Computed values

Compound, Case, Theory, Shortest Cl-Pd bond length between adsorbate and surface [Å]
Cl2 adsorbed on the clean Pd(111) surface, "coverage 0.95 per nm², reacted: split into 2 × Cl (on Pd), 1 Cl-Cl bond opened", vdW-DF2, 2.55